DFT results

crystal  space group  system  functional  result
Sc6WSb2  P-62m  121Sb Mössbauer spectrum  r2SCAN  Sb Mössbauer isomer shift with respect to InSb 1.76 mm/s; Mössbauer quadrupole coupling of antimony -0.42 mm/s; Vzz at the Sb nucleus 0.95 ×10²¹ V/m²; antimony electric field gradient (EFG) asymmetry parameter 0.00
Rb3CdNp2O9  P3m1, #156  -  r²SCAN+U  average Bader charge of Rb 0.86 e; average Bader charge of Cd 1.39 e; average Bader charge of Np 2.86 e; average Bader charge of O -1.07 e